Calculated properties

## zinc-blende Si0.5Ge0.5, interstitial hydrogen paired with a silicon vacancy, an ordered alloy, charge -1, spin 1, about C3v symmetry, nucleus: Ge with 4 Si at 2.40 Å, 4.06 Å from the atom with the most spin, mean of 3 alike
DD-PBE0 on HSE06 geometries results
remark: the isotropic part lacks core polarization
isotropic ⁷³Ge hyperfine constant: -3.67 MHz
⁷³Ge anisotropic hf coupling A_aniso (A∥ = A_iso + 2A_aniso): -0.74 MHz

## rutile GeO2 (P42/mnm), vacancy of O, charge +1, spin 1/2, about C2v symmetry, nucleus: Ge with 6 O at 1.87 to 1.91 Å, 3.42 Å from the atom with the most spin, mean of 4 alike
PBEsol on HSE06 geometries results
remark: this charge is never the stable one; the isotropic part lacks core polarization
isotropic ⁷³Ge hyperfine constant: -14.8 MHz
⁷³Ge anisotropic hf coupling A_aniso (A∥ = A_iso + 2A_aniso): -0.25 MHz